Task: estimate the rev-vdW-DF2 result for Np₄O₄I₃Br (space group #107) (remark: doubtful: the cell and its end members may not have kept one structure).
Answer: formation energy referenced to the P4/nmm phases of NpOI and NpOBr 4.252 meV/atom